DFT results

According to HSE06 on r²SCAN geometries, an O atom (bonded to 2 In and 1 Ga; 3.04 Å from the defect) at an O vacancy holding one H (charge -1; as H on metal; the missing O was bonded to 2 In and 1 Ga; nearest metals In at 1.6 Å, In at 2.0 Å, In at 2.9 Å, In at 3.5 Å and Ga at 3.5 Å) in reduced-density amorphous InGaZnO4 (ρ = 5.24 g cm⁻³) (remark: such values missed their lab check; a learned potential made the glass; metals trap two of the electrons, and in HSE06 such forms are almost never as stable as charge +1) has a ¹⁷O NMR quadrupolar coupling parameter C_Q of 3.78 MHz.